Relaxed structures from a DFT study of these cases:
- a (110) superlattice of rock-salt MgO and ZnO; 3 and 1 cation planes in turn, stress-free
- wurtzite ZnO; stress-free

They can include metastable forms, forms that only their symmetry keeps from distorting, and reference structures, such as a clean host or a free molecule. Many lattices were held, and may come from another functional. Learned potentials proposed many of the starting structures, and made any amorphous part.

A crystal, started in the rock salt structure (Mg3ZnO4), relaxed in PBEsol with the lattice free:
{"group": "Pmmm", "cell": {"a": 2.992, "b": 4.223, "c": 5.971}, "sites": [["Mg", "1a", 0, 0, 0], ["Mg", "2t", 0.5, 0.5, 0.2505], ["O", "1e", 0, 0.5, 0], ["O", "1g", 0, 0.5, 0.5], ["O", "2s", 0.5, 0, 0.2449], ["Zn", "1c", 0, 0, 0.5]]}

A crystal, started in the rock salt structure (Mg3ZnO4), relaxed in r2SCAN+rVV10 with the lattice free:
{"group": "Pmmm", "cell": {"a": 2.977, "b": 4.204, "c": 5.947}, "sites": [["Mg", "1a", 0, 0, 0], ["Mg", "2t", 0.5, 0.5, 0.2499], ["O", "1e", 0, 0.5, 0], ["O", "1g", 0, 0.5, 0.5], ["O", "2s", 0.5, 0, 0.2441], ["Zn", "1c", 0, 0, 0.5]]}

A crystal, started in the rock salt structure (Mg3ZnO4), relaxed in LDA with the lattice free:
{"group": "Pmmm", "cell": {"a": 2.957, "b": 4.174, "c": 5.901}, "sites": [["Mg", "1a", 0, 0, 0], ["Mg", "2t", 0.5, 0.5, 0.2504], ["O", "1e", 0, 0.5, 0], ["O", "1g", 0, 0.5, 0.5], ["O", "2s", 0.5, 0, 0.245], ["Zn", "1c", 0, 0, 0.5]]}
